{"compound": "CrIn2SbO8", "space_group": "Cmmm", "system": "on the lattice of MoIn2SbO8", "method": "DFT (PBEsol)", "lowest optical phonon at the zone centre (negative if imaginary) [cm⁻¹]": -40.94}
{"compound": "MgScSn2", "space_group": "P4/mmm", "method": "DFT (PBEsol)", "lowest optical phonon at the zone centre (negative if imaginary) [cm⁻¹]": 97.79, "resistivity from phonons at 300 K (in the basal plane) [μΩ cm]": 17.84, "resistivity from phonons at 300 K (along c) [μΩ cm]": 25.03, "electron-phonon coupling constant λ": 0.638, "electrons' mean free path at 300 K [nm]": 5.772}
{"compound": "Zn2GaAl", "space_group": "No. 12", "system": "external pressure of 4 GPa", "method": "DFT (PBEsol)", "lowest optical phonon at the zone centre (negative if imaginary) [cm⁻¹]": 75.94}
{"compound": "Cu2ZnSiS2Se2", "space_group": "No. 42", "system": "external pressure of 2 GPa", "method": "hybrid DFT (HSE06)", "lowest optical phonon at the zone centre (negative if imaginary) [cm⁻¹]": 70.20}
{"compound": "Ni3Sn4", "space_group": "No. 12", "system": "+3.6% shear, axes [010] and [100]", "method": "PET-OMat-S (machine-learned potential)", "lowest optical phonon at the zone centre (negative if imaginary) [cm⁻¹]": 93.20}
{"compound": "CuIn3As2S2", "space_group": "No. 115", "method": "DFT (r2SCAN)", "lowest optical phonon at the zone centre (negative if imaginary) [cm⁻¹]": 45.40}
{"compound": "CaSrAgGa", "space_group": "F-43m", "method": "PET-OMAD-S (machine-learned potential)", "lowest optical phonon at the zone centre (negative if imaginary) [cm⁻¹]": 67.74}
{"compound": "Ti4MoIr3", "space_group": "No. 139", "method": "PET-OMat-S (machine-learned potential)", "lowest optical phonon at the zone centre (negative if imaginary) [cm⁻¹]": 106.6}
{"compound": "InGaAl3P5", "space_group": "No. 160", "method": "PET-MAD-S 1.6 (machine-learned potential)", "lowest optical phonon at the zone centre (negative if imaginary) [cm⁻¹]": 51.20}
{"compound": "Cu4Zr2Se3S3", "space_group": "No. 8", "method": "PET-MAD-S 1.6 (machine-learned potential)", "lowest optical phonon at the zone centre (negative if imaginary) [cm⁻¹]": -28.80}
{"compound": "Ti2CuGe", "space_group": "No. 123", "system": "(001) biaxial strain, ε = +0.5%", "method": "HSEsol", "lowest optical phonon at the zone centre (negative if imaginary) [cm⁻¹]": 125.5}
{"compound": "Sn3As4", "space_group": "No. 215", "method": "DFT (PBEsol)", "lowest optical phonon at the zone centre (negative if imaginary) [cm⁻¹]": 55.57, "mean lattice thermal conductivity at 300 K [W/(m K)]": 5.538, "mean lattice thermal conductivity at 300 K with a single isotope of each element [W/(m K)]": 5.731}
{"compound": "RhNiCd2", "space_group": "P4/mmm", "method": "DFT (PBEsol)", "lowest optical phonon at the zone centre (negative if imaginary) [cm⁻¹]": 50.83}
{"compound": "Mg4BeSe2Te3", "space_group": "No. 44", "method": "DFT (PBEsol)", "lowest optical phonon at the zone centre (negative if imaginary) [cm⁻¹]": 34.05}
{"compound": "PbTiO3", "space_group": "C2/m", "method": "DFT (PBEsol)", "lowest optical phonon at the zone centre (negative if imaginary) [cm⁻¹]": 52.98}
{"compound": "YSc3Ag4", "space_group": "No. 123", "method": "SevenNet-0 (machine-learned potential)", "lowest optical phonon at the zone centre (negative if imaginary) [cm⁻¹]": 15.29}